Calculated properties

Within r2SCAN meta-GGA, a (11$\bar{2}$0)-oriented Pt$_2$Al$_3$ surface [P$\bar{3}$m1] (8.4 Å thin film) is found to have a vacuum work function of 4.9 eV. Within rev-vdW-DF2, a sheet of VSn2Se6 [C2/m] (2 layers) is found to have a vacuum work function of 5.6 eV. A (110)-oriented film of YScIrZn (ca. 10 Å thick, outermost scandium exchanged for hafnium) was studied in r2SCAN meta-GGA, where its vacuum work function equals 3.5 eV. A (100) film of Fe2Pd8Ag (about 13 Å thick (on the ordered crystal's own axes), with Ru for the outermost Fe) was studied in DFT (PBEsol), where its vacuum work function equals 4.7 eV. Within DFT-LDA, an atomically thin sheet of CoTeBr [Pmmn] (1-layer slab) is found to have a vacuum work function of 5.9 eV. Within DFT (PBEsol), a (10$\bar{1}$0)-oriented Cs$_5$CuBi$_2$ surface [R$\bar{3}$m] (5.6 Å thin film) is found to have a vacuum work function of 1.7 eV. A (11$\bar{2}$0)-oriented film of Mg$_2$YAs$_2$ (approximately 11 Å thick, indexed in the ordered unit cell, with Cd on the outermost Mg sites) was studied in TASK, where its vacuum work function equals 3.8 eV. Within DFT-LDA, a (0001)-oriented film of RhPd (thickness ≈ 9 Å, indexed as {0001} in the underlying hexagonal cell) is found to have a vacuum work function of 5.5 eV. The (100) surface of BaZn3Ga [I4mm] (4.5 Å film) was studied in DFT-LDA, where its vacuum work function equals 3.2 eV. a (110)-oriented Ag$_9$Cu surface [P4/m] (18.0 Å thin film) was studied in DFT (PBEsol), where its vacuum work function equals 4.2 eV. Within DFT-LDA, a (100)-oriented Ni$_3$Ge surface [I4/mmm] (9.0 Å thin film) is found to have a vacuum work function of 4.9 eV. The (0001) surface of Ti4Co3 [P63/m] (10.5 Å film) was studied in vdW-DF-cx, where its vacuum work function equals 3.6 eV.